First-principles data

Within DFT-LDA, the Ca_Y defect in YH3O3 (P63) (sublattice concentration 1/4) is found to have a calculated widest gap near the Fermi level of 4.098 eV and a calculated gap between filled and empty levels of 0.000 eV.
The neutral Mg_Zn defect (site 3 of 4) in MgZn7O8 (Amm2) (cell size N_atoms = 32) was studied in DFT-LDA, where its calculated widest gap near the Fermi level equals 0.962 eV and its calculated gap between filled and empty levels equals 0.962 eV.
Within LAK, a neutral Al-on-S antisite in Al4Se3S (Cm) (32-atom cell) is found to have a calculated widest gap near the Fermi level of 0.434 eV and a calculated gap between filled and empty levels of 0.423 eV.
Within r2SCAN meta-GGA, CaCN2 (R-3m) is found to have a calculated widest gap near the Fermi level of 3.896 eV and a calculated gap between filled and empty levels of 3.896 eV.
Within r2SCAN meta-GGA, SnSi2 (I-4m2) is found to have a calculated widest gap near the Fermi level of 0.433 eV and a calculated gap between filled and empty levels of 0.433 eV.
The N_O defect (next to 1 Ge and 2 Sn) in SnGeO4 (Cmmm) (sublattice concentration 1/16) was studied in DFT (PBE), where its calculated widest gap near the Fermi level equals 0.691 eV and its calculated gap between filled and empty levels equals 0.691 eV.
Ba2Li2CS (P-6m2) was studied in WC, where its calculated widest gap near the Fermi level equals 0.401 eV and its calculated gap between filled and empty levels equals 0.401 eV.
Within HSE06@PBE, YLuTa2O8 (P2) is found to have a calculated widest gap near the Fermi level of 6.090 eV and a calculated gap between filled and empty levels of 6.090 eV.